Calculated properties

[PBE+D3(BJ)] ZrHf2SSe5 in Cm: formation energy = -1.39 eV/atom
[DFT (LDA)] GeBiSbTe4 in R3m, nanosheet, layer number N = 1 (remark: doubtful: it includes the strain energy of another functional's geometry): formation energy = -0.10 eV/atom
[DFT (PBE)] Cd6ZnHg3Se2Te8 in C2 (remark: doubtful: it relaxed to a cell whose proportions differ from the given one's by over 8%): formation energy = -0.39 eV/atom
[PET-OMat-S+D3(BJ) (machine-learned potential)] Mo4S2Se5Te in P3m1: formation energy = -0.70 eV/atom
[DFT (r2SCAN)] spinel MgRh2O4 in Fd-3m (remark: doubtful: it includes the strain energy of another functional's geometry): formation energy = -1.42 eV/atom
[MS2] AuGe2 in Fm-3m (remark: doubtful: it includes the strain energy of another functional's geometry): formation energy = 0.06 eV/atom
[LAK] AlGaO3 in Cm (remark: doubtful: it includes the strain energy of another functional's geometry): formation energy = -2.75 eV/atom
[optB88-vdW] WMoTa2S8, nanosheet: formation energy = -1.11 eV/atom
[DFT (PBEsol)] CdAs2 in I4122: formation energy = -0.04 eV/atom; vs lab value: formation enthalpy -17.6 kJ/mol (298.15 K)
[DFT (LDA)] PbSe in Cmcm (remark: doubtful: it includes the strain energy of another functional's geometry): formation energy = -0.46 eV/atom; vs lab value: PbSe (clausthalite, Fm-3m): formation enthalpy -0.5182 eV/atom (298.15 K)
[MACE-MPA-0+D3(BJ) (machine-learned potential)] NbTaK2O6 in Fm-3m: formation energy = -2.77 eV/atom
[SevenNet-0 (machine-learned potential)] HfZrGeSiO8 in Pmmm: formation energy = -2.61 eV/atom